## FeCrO3 [Pna2_1]
HSE results
mean free path above which phonons carry half of the heat at 300 K (Boltzmann transport, HSE06): 56.4 nm
proportion of heat-carrying phonon scattering due to 4-phonon interactions at 300 K (Peierls-Boltzmann equation, HSE06 hybrid functional): 4.4 %

## Zn2AuGaTe4 [I-42m], temperature: 600, bands: hse06, carriers: holes, doping: 19
perturbation theory (r2SCAN) results
electronic dielectric constant supplied to AMSET: 10.5